WCo2Ni2Si7 in R3m, +1% biaxial strain in the (0001) plane by GFN1-xTB (tight binding) (remark: doubtful: it relaxed to a cell whose proportions differ from the given one's by over 8%) -> energy relative to the unstrained cell 1.718 meV/atom, mean in-plane stress, positive in tension 1.631 GPa
YGa3O6 in R3, -2% biaxial strain in the (0001) plane by GFN1-xTB (tight binding) -> energy relative to the unstrained cell 6.882 meV/atom, mean in-plane stress, positive in tension -5.775 GPa
PtNiGa2 in P4/mmm, +2.4% biaxial strain in the (001) plane, other dimensions held by DFT (PBEsol) (remark: doubtful) -> energy relative to the unstrained cell 15.03 meV/atom
MgZnTe2 in P-4m2, +3% biaxial strain in the (001) plane, other dimensions held by PET-MAD-S 1.6 (machine-learned potential) -> energy relative to the unstrained cell 14.15 meV/atom, mean in-plane stress, positive in tension 2.281 GPa
RuCo2NiSi8 in R3m, +2% biaxial strain in the (10-10) plane, other dimensions held by PET-OMat-S (machine-learned potential) -> energy relative to the unstrained cell 10.35 meV/atom, mean in-plane stress, positive in tension 6.102 GPa
TaWC2 in P4/mmm, +2.4% biaxial strain in the (100) plane by DFT (PBE) (remark: doubtful) -> energy relative to the unstrained cell 22.51 meV/atom
Pb2TiSnO6 in I4mm, -1% biaxial strain in the (001) plane by MACE-MPA-0 (machine-learned potential) (remark: doubtful: it relaxed to a cell whose proportions differ from the given one's by over 8%) -> energy relative to the unstrained cell -4.140 meV/atom, mean in-plane stress, positive in tension 4.686 GPa
face-centered cubic palladium, -3% biaxial strain in the (001) plane by MACE-MPA-0 (machine-learned potential) -> energy relative to the unstrained cell 12.38 meV/atom, mean in-plane stress, positive in tension -4.689 GPa
tsumoite (bismuth monotelluride), +0.8% biaxial strain in the (0001) plane by PET-MAD-S 1.6+D3(BJ) (machine-learned potential) -> energy relative to the unstrained cell 0.690 meV/atom, mean in-plane stress, positive in tension 0.376 GPa
RbBi2 in Fd-3m, +2% biaxial strain in the (001) plane, other dimensions held by PET-OMat-S (machine-learned potential) -> energy relative to the unstrained cell 6.460 meV/atom, mean in-plane stress, positive in tension 1.286 GPa
Sn2GePb5 in P3m1, +1.5% uniaxial strain along [0001] by PET-OMat-S (machine-learned potential) -> energy relative to the unstrained cell 1.190 meV/atom, uniaxial stress, positive in tension 0.640 GPa
HfCl4 (hafnium tetrachloride) in P2/c, -1% uniaxial strain along [100] by DFT-LDA -> energy relative to the unstrained cell 0.181 meV/atom, uniaxial stress, positive in tension -0.229 GPa